DFT results

The reaction Si-C + CH3OH → Si-OCH3 + H-C of one molecule with one Si-C bond in amorphous SiC:H with a hydrogen content of 42 at.% (simulation cell Si40C44H60) (at one 1.88 Å bond picked for a low transition state, with the attacked Si bonded to 4 C, and the leaving C to 4 Si at angles of 85°, 119° and 137° to the bond, in the product) was studied in r2SCAN+rVV10 (remark: the glass is a bond-switching model; other bonds change too; the attacked bond doesn't fully break), where its Bader charge of the attacked Si equals 2.75 e, its Bader charge of the leaving C equals -2.27 e, its Bader charge of the molecule's O equals -1.38 e and its Bader charge of the transferred H equals 0.11 e.